DFT results

monoclinic Cu3(TeO3)2F2 in C2/m by r2SCAN -> AFM–PM transition temperature T_N 55 K, T_MFA 186 K, Weiss constant θ -175 K, magnon bandwidth 178 meV, spin-wave velocity along the fastest direction 20 km s⁻¹, lowest magnon propagation speed 3.7 km s⁻¹
triclinic Cs2Hg2F7 in P-1 by r²SCAN shifted to the HSE06 gap -> optical absorption coefficient for vertical transitions at a wavelength of 589 nm 14 per μm
monoclinic ordered SnTe0.2Se0.8 in C2/m by r²SCAN+SOC (remark: The undoped crystal's own electrons and holes change the coefficient by 10 μV/K or more up to 10¹⁸ per cm³ at 300 K, up to 10¹⁹ at 600 K and up to 10²⁰ at 900 K, and the second set's often at heavier doping and lower temperature too. Those values, of which some even have their sign reversed, hang on the gap, and on giving electrons and holes the same relaxation time. r2SCAN usually makes a gap too narrow. HSE06 gives these bands a gap of 0.14 eV) -> thermoelectric power of the undoped crystal along its lowest-resistivity direction at 900 K 3 μV K⁻¹, S (undoped, second-best conducting axis, 600 K) -18 μV K⁻¹, S (undoped, second-best conducting axis, 900 K) 5 μV K⁻¹
monoclinic GaAl2N3 in Cm by r2SCAN (remark: signs depend on the cell's orientation) -> lattice-mediated part of the Pockels coefficient r51 -0.86 pm/V, lattice-mediated part of the Pockels coefficient r11 0.60 pm/V, lattice-mediated part of the Pockels coefficient r13 -0.75 pm/V, lattice-mediated part of the Pockels coefficient r21 -0.60 pm/V, lattice-mediated part of the Pockels coefficient r33 0.44 pm/V, lattice-mediated part of the Pockels coefficient r62 -0.40 pm/V
orthorhombic Cd4OS3 in Pmn21, cadmium-on-sulfur antisite defect (Cd_{S}), Wyckoff site 2a, (x, y, z) = (0, 0.15, 0.61), atomic chemical potentials minimizing the defect formation energy by r²SCAN with HSE06 band edges (remark: further charges may be stable) -> midgap formation energy 0.28 eV
tetragonal diiron silicide (Fe2Si) in P4/mmm by r²SCAN+SOC -> magnetocrystalline anisotropy constant -0.56 MJ/m³, E_MAE -0.074 meV per magnetic atom
orthorhombic FeInZrS3 in Cmcm by HSE06 -> calculated E_g 0.34 eV
monoclinic Ca2W3O8 in Cm by r²SCAN+U -> root-mean-square displacement of calcium atoms along a at 298 K 0.071 Å, RMS atomic displacement (Ca, b axis, 298 K) 0.077 Å, rms displacement of Ca along c at 298 K 0.078 Å, root-mean-square displacement of tungsten atoms along a at 298 K 0.057 Å, RMS atomic displacement (W, b axis, 298 K) 0.054 Å, rms displacement of W along c at 298 K 0.051 Å